PBE predicts that the (11-20) surface of Tl2CO in P3m1 (3.8 Å film) (remark: doubtful: the gap is so narrow that the bands may be crossed or inverted) has a theoretical band gap of 0.1 eV. PBEsol predicts that PbBiFeZrO6 in Imm2 has a largest spin moment on one atom of 3.898 μB. r2SCAN predicts that the (110) face of TiVGe2Si2 in F222 (4.1 Å thick) has a work function of 4.4 eV. revPBE+D3 gives the (11-20) face of Cd3SeTe2 in P3m1 (9.2 Å thick) an ionization potential of 5.4 eV.